a free-standing (101) film of 8 cation layers cut from polar orthorhombic (Pca21) ZrO2, polar axis c, 1×2 cell, with 3 × (OH⁻ added on the positive face and H⁺ added on the negative face) per 74 Å² cell by r2SCAN+rVV10 (remark: not checked against measurements) => avg. O bond length (O CN = 2, positive polar face) 2.06 Å, mean Bader charge qB of μ_2-O at the surface on the positive side of the polarization -1.31 e, avg. O bond length (O CN = 3, positive polar face) 2.18 Å, mean Bader charge qB of μ_3-O at the surface on the positive side of the polarization -1.32 e, ⟨d(M–OH)⟩ for μ_2-OH on the P+ face 2.26 Å, average Bader charge qB of OH bridging 2 cations on the positively polarised face -0.72 e
substrate-free HfO2 film with a thickness of 8 cation layers, cut parallel to the (011) plane of the polar Pca21 crystal, polar axis c, in-plane lattice relaxed, with areas as cut, with 1 × (OH⁻ added on the positive face and H⁺ added on the negative face) per 37 Å² cell by r2SCAN+rVV10 (remark: not checked against measurements) => mean bond length of oxygen with 2 cation neighbours on the negatively polarised face 2.03 Å, mean QTAIM charge of O coordinated by 2 cations at the negative-polarization surface -1.30 e, mean bond length of oxygen with 3 cation neighbours on the negatively polarised face 2.10 Å, mean QTAIM charge of O coordinated by 3 cations at the negative-polarization surface -1.31 e, mean bond length ⟨d⟩ between OH and its 2 cation neighbours on the face with negative bound charge 2.19 Å, avg. Bader partial charge of OH (bound to 2 cations, negative polar surface) -0.71 e
a free-standing (101) film of 5 cation layers cut from monoclinic (P21/c) Hf0.5Zr0.5O2, Hf and Zr in alternate planes, bare by r2SCAN+rVV10 (remark: not checked against measurements) => average bond length d_avg of O coordinated to 2 metal atoms at the surface with lower E_vac 1.98 Å, average Bader charge of O bonded to 2 cations at the surface with the lower vacuum level -1.26 e, average bond length d_avg of O coordinated to 3 metal atoms at the surface with lower E_vac 2.12 Å, average Bader charge of O bonded to 3 cations at the surface with the lower vacuum level -1.32 e, average bond length d_avg of O coordinated to 4 metal atoms at the surface with lower E_vac 2.18 Å, average Bader charge of O bonded to 4 cations at the surface with the lower vacuum level -1.35 e